As1 Ir2 Sb1 Te2 in Pm / HISS / average volume per atom: 21.4 Å³/atom